bixbyite In2O3 in Ia-3, N on O's site next to W on In's site, in its lowest form at each charge; hybrid DFT (HSE06) (remark: the pair may not be bound; not checked against measurements); E$_f$(strained) − E$_f$(unstrained) for q = +4 at E$_F$ = E$_{VBM}$, hydrostatic ΔV/V$_0$ = -1.5%: 138 meV; E$_f$(strained) − E$_f$(unstrained) for q = +4 at E$_F$ = E$_{VBM}$, hydrostatic ΔV/V$_0$ = +1.5%: -141 meV; ΔE$_f$ at -2% biaxial strain in the (001) plane, lowest-energy defect orientation, q = +4, E$_F$ = E$_{VBM}$: 239 meV; ΔE$_f$ at +2% biaxial strain in the (001) plane, lowest-energy defect orientation, q = +4, E$_F$ = E$_{VBM}$: -181 meV; ΔE$_{form}$ (-1% strain, uniaxial stress ∥ [110], q = +4, E$_F$ at VBM, most stable orientation): 6 meV; ΔE$_{form}$ (+1% strain, uniaxial stress ∥ [110], q = +4, E$_F$ at VBM, most stable orientation): -52 meV
Sc$_2$O$_3$ in the amorphous state, one Kr atom, at one cell's lowest site, centred 0.8 Å from the nearest atom of the undisturbed glass, closest contact Kr to O 2.69 Å; rev-vdW-DF2 on r2SCAN+rVV10 geometries (remark: not checked against measurements; a learned potential made the glass; bonds of the glass change); E(host + dissolved gas) − E(host) − E(free gas): 2.92 eV
hfac ligand loss from Ir(hfac)(CO)* to give Ir(CO)* and hfac* on Ir(100), hfac: hexafluoroacetylacetonate; rev-vdW-DF2 (remark: this method puts whole depositions too far uphill; a bond is so stretched that an adsorbate may be little more than its pieces); energy change of the surface reaction, each species adsorbed on its own: -0.08 eV
monoclinic hafnium dioxide in P2$_1$/c, Si$_{\mathrm{Hf}}$–Ti$_{\mathrm{Hf}}$ complex, charge +1, spin 1/2, about C1 symmetry, nucleus: Si with 5 O at 1.70 to 1.88 Å, part of the defect, 1.77 Å from the atom with the most spin; PBEsol on HSE06 geometries (remark: a lower, rearranged state exists; the isotropic part lacks core polarization); Fermi-contact hyperfine coupling a for silicon-29: 15.1 MHz; b(²⁹Si) (A∥ = a + 2b): -0.52 MHz
Zn$_4$SeS$_3$ in P$\bar{4}$3m, Sn$_{\mathrm{S}}$, an ordered alloy; DFT (r2SCAN); r$_{min}$(Sn–S), charge state q = +4: 2.69 Å; Δr(Sn) from the lattice site, q = +4: 1.43 Å; r$_{min}$(Sn–Zn), charge state q = -2: 2.44 Å; Δr(Sn) from the lattice site, q = -2: 0.02 Å
amorphous In-Zn oxide (In:Zn = 1:2), Zn atom (bonded to 6 O at 2.00 to 2.36 Å), defect-free, quenched sample 3; DFT (r2SCAN) (remark: such values missed their lab check; a learned potential made the glass; the sign means little, as η is near 1); C_Q(⁶⁷Zn): 10.2 MHz; electric field gradient asymmetry parameter: 0.95
wurtzite AlN in P63mc, Hf on Al's site next to Si on Al's site, in its lowest form at each charge; DFT (r2SCAN) (remark: not checked against measurements); Ω$_{rel}$ at q = 0: 8.0 Å3; rate of change of formation energy with (001) in-plane biaxial tensile strain at charge 0: -138 meV/%; lowest slope of formation energy vs. tensile strain among defect orientations, uniaxial stress along [100], charge 0: -74 meV/%; highest slope of formation energy vs. tensile strain among defect orientations, uniaxial stress along [100], charge 0: -18 meV/%
alpha-quartz silicon dioxide in P3$_2$21, Ga$_{\mathrm{Si}}$–S$_{\mathrm{O}}$ complex, charge +2, spin 1/2, about C1 symmetry, nucleus: O with 1 S at 1.58 Å and 1 Si at 1.74 Å, 1.58 Å from the atom with the most spin; r2SCAN on HSE06 geometries; oxygen-17 quadrupole coupling constant (QCC): -9.80 MHz; Voronoi atomic spin population ρ: 0.174 electrons
monoclinic zirconium oxide, Ti$_{\mathrm{Zr}}$–V$_{\mathrm{O}}$ complex, charge -1, spin 1/2, on the O site with 3 Zr at a mean 2.09 Å, about C1 symmetry, nucleus: Zr with 6 O at 2.04 to 2.29 Å, 3.85 Å from the atom with the most spin; r2SCAN on HSE06 geometries (remark: hardly checked against measurements for such a metal; the isotropic part is numerically unsure by about 3 MHz; the isotropic part lacks core polarization; in a test radical the isotropic part was over 25% off the all-electron value); isotropic ⁹¹Zr HFCC: 40.4 MHz
VSi$_2$ (vanadium disilicide) in P6$_2$22, (10$\bar{1}$1) surface, C40 structure, 16.7 Å slab, relaxed in the 1×1 cell, a corrugated cut whose sides interlock by 0.03 Å, with Si outermost on both sides, for the outermost Si atom; DFT (r2SCAN) (remark: r2SCAN probably overstates the clean faces' magnetism); vertical shift from the bulk lattice site (positive towards the vacuum): -0.11 Å; lateral atomic relaxation from the bulk-truncated position: 0.66 Å; q$_{Bader}$: -0.32 e; shortest Si-Si interatomic distance: 2.35 Å
a-GaZnO (Ga:Zn = 1:5), O atom (bonded to 4 Zn; 2.62 Å from the defect) at interstitial H (charge +1; as a hydroxyl; nearest metals Zn at 2.4 Å, Zn at 2.4 Å, Zn at 2.5 Å, Zn at 2.6 Å and Zn at 2.8 Å); HSE06 on r2SCAN geometries (remark: such values missed their lab check; a learned potential made the glass; includes a lasting rearrangement of the glass); ¹⁷O quadrupole coupling constant (C_Q): 2.37 MHz
amorphous In-Ga-Zn oxide (In:Ga:Zn = 1:2:1), Ga atom (bonded to 4 O; 3.00 Å from the defect) at an O vacancy holding two H (charge 0; as two H on metals; the missing O was bonded to 2 Ga and 1 Zn; nearest metals Ga at 1.7 Å, Zn at 2.6 Å, Ga at 2.6 Å, Ga at 3.1 Å and Ga at 3.1 Å); LAK on r2SCAN geometries (remark: such values missed their lab check; a learned potential made the glass; includes a lasting rearrangement of the glass); ⁷¹Ga C_Q: 7.5 MHz
TiAl$_3$ (titanium trialuminide) in I4/mmm, interstitial Br (Br$_{\mathrm{i}}$) diffusion, at rest Br takes a site of Al and pushes that atom out, at the highest saddle for diffusion in three dimensions, Br next to 4 Al and 2 Ti, host Al displaced off the lattice sites; DFT (r2SCAN); Bader charge on Br: -1.35 e; Br Bader volume: 21.6 Å3
Pt(111) (clean surface), surface Pt atom (bonded to 9 Pt, and to W of the adsorbate; level with the adsorbate-free surface's top heavy atom) beside the adsorbed product of the step W(CO)6 → W(CO)5* + CO*, coverage 0.94 per nm²; r2SCAN+rVV10 (remark: the program warned about the relaxation's electronic state; the product may have lower forms); shortest Pt-Pt bond distance: 2.66 Å; length of the longest platinum–platinum bond: 3.13 Å; surface–adsorbate Pt–W bond length: 2.60 Å
a-InGaZnO$_4$ (cooling rate 3 K/ps), O atom (neighbours Ga at 1.82 Å (which has 4 O), Ga at 1.88 Å (4 O), In at 2.22 Å (6 O); 1.54 Å from the defect) at an O vacancy with one H 4.4 Å away (charge +1; as H on metal; the missing O was bonded to 2 Ga and 1 Zn; the metals nearest to the vacant site are Ga at 1.8 Å, Ga at 2.0 Å, Zn at 2.7 Å, Zn at 2.9 Å and Zn at 3.2 Å); r2SCAN ΔSCF (remark: not checked against measurements; a learned potential made the glass; without the cell's charged background, about 0.2 eV higher per unit of positive charge); O 1s BE shift vs. mean O BE of the defect-free film: 0.60 eV
reaction MoOCl$_4$* → MoCl$_4$* + O* on Si-terminated Mo$_3$Si(110) precovered with 3.0 N(CH$_3$)$_2$ per nm², 1.35 nm² cell; r2SCAN+rVV10//rev-vdW-DF2 (remark: the same calculation in rev-vdW-DF2 missed its lab check on clean surfaces' barriers; the barrier may be too high, as the path starts above the reactants' lowest state; the saddle has no imaginary mode on a rigid slab; the layer rearranges into a higher form than its reference, and a lower one may exist); energy barrier for the surface reaction from the adsorbed initial state: 0.38 eV; apparent activation energy relative to the gas-phase reactant: -3.07 eV; transition-state energy relative to that on the clean surface, both referenced to the gas phase: 0.15 eV